DFT results

Calculations on Hg$_4$SeTe$_3$ [No. 160] with PBEsol yield a cell volume per atom of 33 Å³ per atom.
Calculations on ZrNbNO$_3$ [No. 4] with SCAN (remark: doubtful) yield an average electron effective mass of 2.68 mₑ.
Calculations on Sn5Bi [R-3m] with PET-OMat-S (machine-learned potential) yield a K$_0$ of 34 GPa.
With PBE, we obtain for alpha-Ta$_5$Si$_3$ [No. 140] (biaxial ε$_∥$ = +0.5%, (001) plane) a calculated E$_{gap}$ of 0.0 eV. In the lab, unstrained Ta5Si3 (I4/mcm) shows a band gap of 0 eV (metallic, no gap).